First-principles data

Formula & Symmetry & Method & Remark & Formation energy referenced to the I4/mmm phases of VAl$_{3}$ and VZn$_{3}$ [meV/atom] \\
\hline
V$_{2}$Al$_{3}$Zn$_{3}$ & C222 & PBEsol & doubtful: the cell and its end members may not have kept one structure & -2.888 \\